Simulation summary

[r2SCAN+rVV10 with HSE06 band edges] film of cubic RuAl (100) on rhombohedral Ba2PCl (10-14) (remark: this method failed a lab check: a barrier's change between two metals on one substrate): n-type Schottky barrier = 0.141 eV, p-type Schottky barrier = 1.67 eV
[r2SCAN+rVV10 with HSE06 band edges] Al3Sc (111) deposited on rutile-structured MgF2 (110): n-type Schottky barrier = 2.26 eV
[r2SCAN+rVV10 with HSE06 band edges] TiS2/1L MoS2 contact (remark: this method failed a lab check: a barrier's change between two contacts, against spectra): n-type Schottky barrier = 1.59 eV, p-type Schottky barrier = 0.487 eV
[r2SCAN+rVV10 with HSE06 band edges] film of 1T-PdTe2 (0001) on trigonal CaSb2O6 (10-11) (remark: this method failed a lab check: a barrier's change between two metals on one substrate): n-type Schottky barrier = 1.19 eV, p-type Schottky barrier = 3.62 eV
[r2SCAN+rVV10 with HSE06 band edges] film of α2-Ti3Al (0001) on trigonal CaZn2As2 (0001) (remark: this method failed a lab check: a barrier's change between two metals on one substrate): n-type Schottky barrier = 0.726 eV, p-type Schottky barrier = 0.487 eV
[r2SCAN+rVV10 with HSE06 band edges] film of orthorhombic BiTi8O7 (010) on orthorhombic RuP2 (010) (remark: this method failed a lab check: a barrier's change between two metals on one substrate): n-type Schottky barrier = -0.0790 eV, p-type Schottky barrier = 1.12 eV
[r2SCAN+rVV10 with HSE06 band edges] film of tetragonal Co2B (101) on orthorhombic KO (110) (remark: this method failed a lab check: a barrier's change between two metals on one substrate): n-type Schottky barrier = 2.46 eV, p-type Schottky barrier = 1.77 eV
[r2SCAN+rVV10 with HSE06 band edges] film of cubic ZrN (100) on orthorhombic Te2SO7 (010) (remark: this method failed a lab check: a barrier's change between two metals on one substrate): n-type Schottky barrier = 1.85 eV, p-type Schottky barrier = 2.97 eV
[r2SCAN+rVV10 with HSE06 band edges] Pd (111) deposited on orthorhombic perovskite-structured CaTiO3 (001): n-type Schottky barrier = 0.842 eV
[r2SCAN with HSE06 band edges] YSi/InP (001) (remark: this method failed a lab check: a barrier's change between two contacts on one III–V crystal; this method failed a lab check: a barrier's change between two nitrides or other such compounds on Si or Ge): n-type Schottky barrier = 0.168 eV, p-type Schottky barrier = 1.17 eV
[r2SCAN+rVV10 with HSE06 band edges] film of anti-ThCr2Si2-type La2BiO2 (101) on rhombohedral RbLaO2 (10-14), lattice match 2 (remark: this method failed a lab check: a barrier's change between two metals on one substrate): n-type Schottky barrier = 1.77 eV, p-type Schottky barrier = 2.98 eV
[r2SCAN+rVV10 with HSE06 band edges] film of L10 MnPt (110) on rhombohedral RbLuSe2 (0001) (remark: this method failed a lab check: a barrier's change between two metals on one substrate): n-type Schottky barrier = 2.65 eV, p-type Schottky barrier = 0.00312 eV
[r2SCAN+rVV10 with HSE06 band edges] film of fcc Cu (100) on cubic Cu3NbS4 (100), lattice match 2 (remark: this method failed a lab check: a barrier's change between two metals on one substrate): n-type Schottky barrier = 0.663 eV, p-type Schottky barrier = 1.92 eV
[r2SCAN+rVV10 with HSE06 band edges] film of tetragonal W2B (001) on hexagonal Al5C3N (0001) (remark: this method failed a lab check: a barrier's change between two metals on one substrate): n-type Schottky barrier = 0.541 eV, p-type Schottky barrier = 1.76 eV
[r2SCAN+rVV10 with HSE06 band edges] film of tetragonal TaP (001) on rhombohedral ScAlCO (01-12) (remark: this method failed a lab check: a barrier's change between two metals on one substrate): n-type Schottky barrier = 0.631 eV, p-type Schottky barrier = 0.538 eV
[r2SCAN+rVV10 with HSE06 band edges] film of cubic LaRh2 (100) on monoclinic As2Te3 (001) (remark: this method failed a lab check: a barrier's change between two metals on one substrate): n-type Schottky barrier = 0.288 eV, p-type Schottky barrier = 0.377 eV